Simulation summary

MgZnSSe (P2/m), at 9 gigapascals; LDA; near-Fermi-level density of states (DOS, window half-width ≈ 0.2 eV) 0.181 states/eV per atom
Mn6Cu2In (Immm); PBEsol (remark: not the ground state; doubtful); near-Fermi-level density of states (DOS, window half-width ≈ 0.2 eV) 0.790 states/eV per atom; GH 97.19 GPa; Young's modulus E in the Hill approximation 253.2 GPa; polycrystalline Poisson's ratio ν (Hill average) 0.302; isotropic aggregate VP 6.159 km/s; transverse wave speed cT in a polycrystalline solid 3.278 km/s
PdPtCu2O4 (P2/m), under uniaxial strain of -2% in the [001] direction; PBEsol; near-Fermi-level density of states (DOS, window half-width ≈ 0.2 eV) 0.724 states/eV per atom; uniaxial stress (tension positive) -5.858 GPa
RbTmO2 (R-3m); PBEsol; near-Fermi-level density of states (DOS, window half-width ≈ 0.2 eV) 1.542 states/eV per atom; average electron speed at the Fermi level 0.338 10⁵ m/s; spin polarization near the Fermi level -100 %; largest single-site spin moment (m_max) 1.801 μ_B